{"formula": "tetragonal Heusler Rh2CoSb", "xc": "r2SCAN", "partial DOS of Rh 4d states at EF per eV and Rh atom": 0.28, "partial DOS of Co 3d states at EF per eV and Co atom": 0.31, "partial DOS of Sb 5s states at EF per eV and Sb atom": 0.022, "partial DOS of Sb 5p states at EF per eV and Sb atom": 0.17}
{"formula": "tetragonal LaY2InN", "sg": "P4/mmm", "xc": "r2SCAN", "partial DOS of La 5d states at EF per eV and La atom": 0.61, "partial DOS of La 4f states at EF per eV and La atom": 0.052, "partial DOS of Y 4d states at EF per eV and Y atom": 0.64, "partial DOS of In 5s states at EF per eV and In atom": 0.003, "partial DOS of In 5p states at EF per eV and In atom": 0.015, "partial DOS of N 2p states at EF per eV and N atom": 0.032}
{"formula": "orthorhombic Hf2PdPt", "sg": "Pmn21", "xc": "r2SCAN", "partial DOS of Hf 5d states at EF per eV and Hf atom": 0.78, "partial DOS of Pd 4d states at EF per eV and Pd atom": 0.11, "partial DOS of Pt 5d states at EF per eV and Pt atom": 0.099}
{"formula": "tetragonal Sc5Mg2Rh2Ga", "sg": "P4/mbm", "xc": "r2SCAN", "partial DOS of Sc 3d states at EF per eV and Sc atom": 1.07, "partial DOS of Rh 4d states at EF per eV and Rh atom": 0.19, "partial DOS of Ga 4s states at EF per eV and Ga atom": 0.023, "partial DOS of Ga 4p states at EF per eV and Ga atom": 0.54}
{"formula": "hexagonal Hf6PdTe2", "sg": "P-62m", "xc": "r2SCAN", "partial DOS of Hf 5d states at EF per eV and Hf atom": 0.60, "partial DOS of Pd 4d states at EF per eV and Pd atom": 0.16, "partial DOS of Te 5s states at EF per eV and Te atom": 0.011, "partial DOS of Te 5p states at EF per eV and Te atom": 0.040}
{"formula": "tetragonal Mg2AuSn", "sg": "P4/mmm", "xc": "r2SCAN", "partial DOS of Au 5d states at EF per eV and Au atom": 0.044, "partial DOS of Sn 5s states at EF per eV and Sn atom": 0.089, "partial DOS of Sn 5p states at EF per eV and Sn atom": 0.44}
{"formula": "hexagonal LaAg2", "sg": "P6/mmm", "xc": "r2SCAN", "partial DOS of La 5d states at EF per eV and La atom": 1.40, "partial DOS of La 4f states at EF per eV and La atom": 0.16, "partial DOS of Ag 4d states at EF per eV and Ag atom": 0.041}
{"formula": "tetragonal Ba2SrAu2", "sg": "P4/mbm", "xc": "r2SCAN", "partial DOS of Ba 5d states at EF per eV and Ba atom": 0.80, "partial DOS of Sr 4d states at EF per eV and Sr atom": 0.73, "partial DOS of Au 5d states at EF per eV and Au atom": 0.035}
{"formula": "monoclinic La5Ag2Au5", "sg": "C2/m", "xc": "r2SCAN", "partial DOS of La 5d states at EF per eV and La atom": 0.95, "partial DOS of La 4f states at EF per eV and La atom": 0.11, "partial DOS of Ag 4d states at EF per eV and Ag atom": 0.029, "partial DOS of Au 5d states at EF per eV and Au atom": 0.055}
{"formula": "triclinic C20H20AsF6O4S12", "sg": "P-1", "xc": "r2SCAN+rVV10", "partial DOS of F 2p states at EF per eV and F atom": 0.00}
{"formula": "tetragonal Y2Rh3ZnGa4", "sg": "P-4m2", "xc": "r2SCAN", "partial DOS of Y 4d states at EF per eV and Y atom": 0.67, "partial DOS of Rh 4d states at EF per eV and Rh atom": 0.59, "partial DOS of Zn 3d states at EF per eV and Zn atom": 0.024, "partial DOS of Ga 4s states at EF per eV and Ga atom": 0.047, "partial DOS of Ga 4p states at EF per eV and Ga atom": 0.47}
{"formula": "Sc3MnGa3Ge2", "sg": "P-62m", "xc": "r2SCAN", "partial DOS of Sc 3d states at EF per eV and Sc atom": 0.75, "partial DOS of Mn 3d states at EF per eV and Mn atom": 1.17, "partial DOS of Ga 4s states at EF per eV and Ga atom": 0.023, "partial DOS of Ga 4p states at EF per eV and Ga atom": 0.14, "partial DOS of Ge 4s states at EF per eV and Ge atom": 0.013, "partial DOS of Ge 4p states at EF per eV and Ge atom": 0.18}
{"formula": "rhombohedral Ni3Be2Si2", "sg": "R3m", "xc": "r2SCAN", "partial DOS of Ni 3d states at EF per eV and Ni atom": 0.38, "partial DOS of Si 3p states at EF per eV and Si atom": 0.25}
{"formula": "Cr5Ir6Si", "sg": "Immm", "xc": "r2SCAN", "partial DOS of Cr 3d states at EF per eV and Cr atom": 0.49, "partial DOS of Ir 5d states at EF per eV and Ir atom": 0.35, "partial DOS of Si 3p states at EF per eV and Si atom": 0.14}
{"formula": "cubic SrLaAl4", "sg": "F-43m", "xc": "r2SCAN", "partial DOS of Sr 4d states at EF per eV and Sr atom": 0.49, "partial DOS of La 5d states at EF per eV and La atom": 0.82, "partial DOS of La 4f states at EF per eV and La atom": 0.10, "partial DOS of Al 3p states at EF per eV and Al atom": 0.35}
{"formula": "orthorhombic HfNbV", "sg": "Imma", "xc": "r2SCAN", "partial DOS of Hf 5d states at EF per eV and Hf atom": 1.23, "partial DOS of Nb 4d states at EF per eV and Nb atom": 0.91, "partial DOS of V 3d states at EF per eV and V atom": 1.10}